crystal & symmetry & case & theory & result \\
\hline
ordered Sn$_{0.375}$Ge$_{0.3125}$Si$_{0.3125}$ & P3m1 & +2% (0001) biaxial strain, out-of-plane dimension fixed & GGA-PBEsol & energy relative to the unstrained cell 9.137 meV/atom; mean in-plane stress, positive in tension 2.821 GPa \\
Y$_{2}$Mn$_{2}$Ga$_{2}$B & C2/m & +1% (100) biaxial strain, out-of-plane dimension fixed & PET-OMAD-S (machine-learned potential) & energy relative to the unstrained cell 2.378 meV/atom; mean in-plane stress, positive in tension 2.190 GPa \\
NiGe$_{4}$ & P3$_{1}$21 & (0001) in-plane biaxial strain of +2% & SevenNet-0 (machine-learned potential) & energy relative to the unstrained cell 3.131 meV/atom; mean in-plane stress, positive in tension 1.452 GPa \\
Co$_{3}$Pt$_{2}$Cu & C2/m & (001) in-plane biaxial strain of -2.25% & MACE-MPA-0 (machine-learned potential) & energy relative to the unstrained cell 13.53 meV/atom; mean in-plane stress, positive in tension -7.663 GPa \\
ordered Cd$_{0.625}$Hg$_{0.375}$Se$_{0.75}$Te$_{0.25}$ & R3m & +1.5% strain along [1$\bar{1}$00], no Poisson relaxation & Stillinger-Weber (force field) & energy relative to the unstrained cell 1.643 meV/atom; uniaxial stress, positive in tension 1.190 GPa \\
Sr7In3O2 & Cmmm & +1% uniaxial strain along [100] & MACE-MPA-0 (machine-learned potential) & energy relative to the unstrained cell 0.396 meV/atom; uniaxial stress, positive in tension 0.436 GPa \\
Ti$_{2}$ZrSe$_{5}$Te & P3m1 & (0001) in-plane biaxial strain of +3% & optPBE-vdW & energy relative to the unstrained cell 13.73 meV/atom; mean in-plane stress, positive in tension 2.981 GPa \\
K$_{2}$AgCl & Cmcm & strained +6.75% in shear between [001] and [100] & MACE-MPA-0 (machine-learned potential) & energy relative to the unstrained cell 3.333 meV/atom; shear stress 0.458 GPa \\
CaSb$_{2}$RuO$_{6}$ & R3 & -3% uniaxial strain parallel to [0001] & SevenNet-0 (machine-learned potential) & energy relative to the unstrained cell 1.472 meV/atom; uniaxial stress, positive in tension -1.076 GPa \\
ordered Hg$_{0.375}$Zn$_{0.625}$S$_{0.625}$Se$_{0.375}$ & P3m1 & (0001) in-plane biaxial strain of -1% & Stillinger-Weber (force field) & energy relative to the unstrained cell 1.611 meV/atom; mean in-plane stress, positive in tension -1.130 GPa \\
ordered LaP$_{0.8}$Sb$_{0.2}$ & C2/m & (001) in-plane biaxial strain of +0.5% & GGA-PBEsol & energy relative to the unstrained cell 0.546 meV/atom; mean in-plane stress, positive in tension 0.685 GPa \\
Sr$_{3}$TiAl$_{2}$O$_{9}$ & P$\bar{3}$m1 & +2% uniaxial strain parallel to [0001] & CHGNet 0.3.0 (machine-learned potential) & energy relative to the unstrained cell 2.634 meV/atom; uniaxial stress, positive in tension 3.757 GPa \\